First-principles data

Q: What does PBEsol give for cubic perovskite BaFeO3?
A: The theoretical band gap is 0.00 eV.

Q: What does LDA give for Hg3Zn2Se2Te3 [#44]?
A: The theoretical band gap is 0.00 eV.